compound & system & theory & remark & result \\
\hline
reaction SiH2C(CH3)(NCH3)2* → Me-amd* + SiH2* on Ni/Si-terminated NiSi(010) (axes b < a < c) & Me-amd: N,N'-dimethylacetamidinate & optB88-vdW//rev-vdW-DF2 & not checked against measurements & reaction energy (each species adsorbed separately) -0.87 eV \\
bare GaP(110) & etch step (*P)2(*PH)GaCl → the surface without it + GaCl(g) (GaCl leaving; once the site has reacted with 1 HCl), 1.25 nm² cell & HSE06-D3(BJ)//r2SCAN+rVV10 & not checked against measurements & reaction energy (to the separated products) 3.47 eV; desorption energy of the gaseous product 1.37 eV \\
the reaction CoCl2* → CoCl* + Cl* on Si-terminated CoSi2(111) precovered with 16.1 Si per nm² & 1.12 nm² cell & RPBE//rev-vdW-DF2 & this method puts whole depositions too far uphill; it may split as it lands & reaction energy (each species adsorbed separately) -0.25 eV \\
bare a-Al$_2$O$_3$ & etch step (*Cl)(*O)(*OH)2AlCl2 → the surface without it + AlCl3(g) (AlCl3 leaving; once the site has reacted with 3 HCl), at the Al that starts bonded to O at 1.87, O at 1.94, O at 1.99, Cl at 2.25, Cl at 2.35 and Cl at 2.43 Å, whose 1.94 Å bond breaks, whose 1.87 Å bond breaks, whose 1.99 Å bond breaks, 1.11 nm² cell & RPBE//r2SCAN+rVV10 & not checked against measurements; one patch of a glass that a learned potential made & reaction energy (to the separated products) 0.99 eV; desorption energy of the gaseous product 1.05 eV \\
the reaction SiH3CH3* → SiH2CH3* + H* on Si-terminated TaSi2(10-12) precovered with 3.9 N(CH3)2 per nm² & 1.53 nm² cell & optB88-vdW//rev-vdW-DF2 & not checked against measurements; an adsorbed state may be short-lived; the surface itself rearranges & reaction energy (each species adsorbed separately) -0.69 eV \\
Hf(NH$_3$)I$_3$* dissociation to Hf(NH$_3$)I$_2$* + I* on the HfN(100) surface exposing both Hf and N & - & optB88-vdW//rev-vdW-DF2 & this method puts whole depositions too far uphill & reaction energy (each species adsorbed separately) 0.05 eV \\
HCOOH* → HCO* + OH* step on acac-precovered Mo(321) (1.8 acac nm⁻²) & 1.67 nm² cell, acac: acetylacetonate & optB88-vdW//rev-vdW-DF2 & not checked against measurements; the layer has a lower arrangement that the search missed & reaction energy (each species adsorbed separately) -1.83 eV \\
SiO$_2$(101) (α-cristobalite, 4.9 single silanols/nm²) & reaction Zn-O-H* + SiH(NMe2)3 → Zn-O-SiH(NMe2)2* + HNMe2 (next cycle's ligand exchange; following O-H* + ZnMe2 → O-ZnMe* + CH4 and then O-ZnMe* + H2O → O-Zn(OH)* + CH4; the grafted Zn is bonded to one O and one OH of the surface), periodic cell with a 1.63 nm² cross section & RPBE//r2SCAN+rVV10 & not checked against measurements; the reference surface relaxed to a lower form & reaction energy (from the separated reactants to the separated products) -0.57 eV; reaction energy (from the separated reactants to the separated products, at the best site found) -0.39 eV \\
amorphous Si2N2O & reaction Si-N + H2S → Si-SH + H-N of one molecule with one Si-N bond, mean over 3 typical bonds & PBE0-D3(BJ) on r2SCAN+rVV10 geometries & the same calculation in r2SCAN+rVV10 missed its lab check on reaction energies; a learned potential made the glass; many such bonds gave no path; at some sites the attacked bond doesn't fully break & reaction energy (from the free gas and the empty glass, negative if favourable) 2.35 eV \\
the reaction Si2H6* → 2 SiH3* on Si-terminated tetragonal MoSi2(112) precovered with 4.0 N(CH3)2 per nm² & 1.24 nm² cell & RPBE//rev-vdW-DF2 & not checked against measurements; an adsorbed state may be short-lived & reaction energy (each species adsorbed separately) 0.67 eV \\
CHCCHCC* dissociation to CCCHCC* + H* on the RuAl(110) surface exposing both Al and Ru & - & RPBE//rev-vdW-DF2 & not checked against measurements & reaction energy (each species adsorbed separately) 0.34 eV \\
uncovered monoclinic WO$_3$(001) & reaction InMe3 → InMe2* + Me* (dissociative adsorption), 1.08 nm² slab cell & rev-vdW-DF2//r2SCAN+rVV10 & not checked against measurements & reaction energy (from the separated reactants to the product) -0.48 eV \\
LaF$_3$(0001) surface & ligand transfer F* + Al(CH3)3 → CH3* + AlF(CH3)2, which hands CH3 to a top La atom (originally bonded to 9 F; already with 2 CH3 in place of as many F), lateral cell area of 1.33 nm² & RPBE//r2SCAN+rVV10 & not checked against measurements; the ligand ends on another atom & reaction energy (from the separated reactants to the separated products) 1.00 eV; desorption energy of the gaseous product 0.04 eV \\
clean Si(001)-2×1 with −3.0% in-plane biaxial strain & reaction 2 As (top layer) → As2(g) + a dimer vacancy (desorption of a group V dimer) at the two atoms of one dimer (bare As and bare As), 2.22 nm² slab cell & rev-vdW-DF2//r2SCAN+rVV10 & not checked against measurements & reaction energy (to the separated products) 4.15 eV \\
H$_2$* → 2 H* on the (111) facet of NiSi$_2$, Si-terminated and precovered with 7.8 Cl per nm² & simulation cell of 1.15 nm² in the surface plane & RPBE//rev-vdW-DF2 & not checked against measurements & reaction energy (each species adsorbed separately) 0.54 eV \\
reaction Ir(MeCp)(chd)* + O* → Ir(MeCp)* + cyclo[CH(O)CHCH2CH2CHCH]* on Ir(100) & chd: 1,3-cyclohexadiene & optB88-vdW//rev-vdW-DF2 & this method puts whole depositions too far uphill; an adsorbate's ring lies on the surface, and has nearly left its metal & reaction energy (each species adsorbed separately) -0.79 eV \\
otherwise clean InAs(110) & reaction C2H5* → H* + C2H4(g) (β-hydride elimination; the group's β H atom goes to a surface As atom that is three or more bonds from its site) at two bonded surface atoms (In-C2H5 and bare As), 1.57 nm² cell & rev-vdW-DF2//r2SCAN+rVV10 & not checked against measurements; the initial surface has a lower form & reaction energy (to the separated products) 0.87 eV; reaction energy (to the adsorbed products, before desorption) 0.48 eV \\
reaction Al(acac)(CH3)2* → Al(acac)(CH3)* + CH3* on Al-terminated Ni2Al3(10-11) & acac: acetylacetonate & RPBE//rev-vdW-DF2 & this method puts whole depositions too far uphill & reaction energy (each species adsorbed separately) -0.52 eV \\
dissociation of adsorbed SiHCl$_3$ into SiHCl$_2$* and Cl* on Ni-terminated δ-Ni$_2$Si(100) (lattice parameters b < a < c) bearing 13.4 Si atoms per nm² & simulation cell of 1.05 nm² in the surface plane & RPBE//rev-vdW-DF2 & not checked against measurements; the surface itself rearranges & reaction energy (each species adsorbed separately) -1.37 eV \\
amorphous phase of La$_2$Si$_2$O$_7$ & reaction Si-O + HF → Si-F + H-O of one molecule with one Si-O bond, search over bonds of this kind, lowest result & r2SCAN+rVV10 & this method missed its lab check on reaction energies; a learned potential made the glass; the search is unsure in glasses with a metal & reaction energy (from the free gas and the empty glass, negative if favourable) -1.39 eV \\
clean InN(0001)-(2×2) surface with In adatoms & reaction SiH2Cl2(g) → SiH2Cl* + Cl* (dissociative adsorption; SiH2Cl goes to the In adatom and Cl to the In rest atom) at an adatom and the nearest rest atom (bare In and bare In), 1.30 nm² slab cell & HSE06-D3(BJ)//r2SCAN+rVV10 & not checked against measurements; its electronic state is in doubt; the path was followed in a higher electronic state & reaction energy (from the separated reactants to the product) -2.12 eV \\
transfer of one N(CH$_3$)$_2$ group from adsorbed Mo(N(CH$_3$)$_2$)3 to the Si-terminated Mo$_5$Si$_3$(110) surface to leave adsorbed Mo(N(CH$_3$)$_2$)2 & - & rev-vdW-DF2 & this method puts whole depositions too far uphill & reaction energy (each species adsorbed separately) -1.16 eV \\
Si0.5Ge0.5(100)-(2×1), with one H on each dimer atom & etch step (*Ge)(*Si)(*SiH)GeH + Cl2(g) → (*Ge)(*SiH)GeHCl + *SiCl (Cl2 breaking the Ge-Si back bond), at the Ge that starts bonded to H at 1.54, Si at 2.40, Si at 2.46 and Ge at 2.44 Å, whose 2.40 Å bond breaks, 1.22 nm² cell & rev-vdW-DF2//r2SCAN+rVV10 & not checked against measurements; one random arrangement of the alloy & reaction energy (from the separated reactants to the product) -1.89 eV \\
the reaction cyclo[CH(Si)CHCHCHCH]* → (Cp)* + Si* on Si-terminated HfSi(210) (axes b < c < a) & - & rev-vdW-DF2 & not checked against measurements & reaction energy (each species adsorbed separately) -0.89 eV \\
otherwise clean GaSb(110) & reaction AsH2* + H* → AsH* + H2(g) (elimination from an adsorbed fragment; the group's H leaves with the other site's H) at two bonded surface atoms (Ga-AsH2 and Sb-H), 1.58 nm² cell & r2SCAN+rVV10 & not checked against measurements; the path's product lies well above the lowest & reaction energy (to the separated products) 0.47 eV; reaction energy (to the adsorbed products, before desorption) 0.43 eV; desorption energy of the gaseous product 0.04 eV \\
non-crystalline SiOₓ of composition x = 1.5 (Si$_{44}$O$_{66}$ cell) & reaction Si-O + HCl → Si-Cl + H-O of one molecule with one Si-O bond, one typical 1.63 Å bond, attacked Si coordination: 3 O + 1 Si, leaving O coordination: 2 Si, angle at leaving O: 146° & r2SCAN on r2SCAN+rVV10 geometries & the same calculation in r2SCAN+rVV10 missed its lab check on reaction energies; the glass is a bond-switching model; the attacked bond doesn't fully break & reaction energy (from the free gas and the empty glass, negative if favourable) 1.39 eV \\
reaction TaCp2(NH)* → TaCp2N* + H* on N-terminated ε-TaN(10-11) & - & rev-vdW-DF2 & this method puts whole depositions too far uphill; an adsorbate's ring lies on the surface, and has nearly left its metal & reaction energy (each species adsorbed separately) -0.49 eV \\
the reaction CCOH* → CCO* + H* on Al/Cu-terminated η2-CuAl(001) (axes b < c < a) & - & rev-vdW-DF2 & not checked against measurements & reaction energy (each species adsorbed separately) -0.64 eV \\
the reaction HCl* → Cl* + H* on Al-terminated D023-ZrAl3(110) & - & r2SCAN+rVV10//rev-vdW-DF2 & not checked against measurements & reaction energy (each species adsorbed separately) -1.98 eV \\
decomposition of surface-bound CH$_3$OH to surface-bound CH$_3$O and H on Ru(10$\bar{1}$5) with 8.9 coadsorbed O atoms per nm² & simulation cell of 1.35 nm² in the surface plane & rev-vdW-DF2 & not checked against measurements; the layer rearranges into a higher form than its reference, and a lower one may exist; the search may have missed a lower arrangement of the layer & reaction energy (each species adsorbed separately) 0.31 eV \\
decomposition of CoCl$_2$* to CoCl* + Cl* on the Al/Co termination of CoAl(110) in the presence of preadsorbed aluminum (14.3 atoms/nm²) & simulation cell of 0.91 nm² in the surface plane & optB88-vdW//rev-vdW-DF2 & this method puts whole depositions too far uphill; an adsorbed state may be short-lived; it may split as it lands; the surface itself rearranges & reaction energy (each species adsorbed separately) -0.15 eV \\
reaction Mo(NH3)Cp2* → MoCp2* + NH3* on Mo/N-terminated β-Mo2N(001) & - & optB88-vdW//rev-vdW-DF2 & this method puts whole depositions too far uphill; an adsorbate's ring lies on the surface, and has nearly left its metal; the program warned about an electronic state & reaction energy (each species adsorbed separately) -0.83 eV \\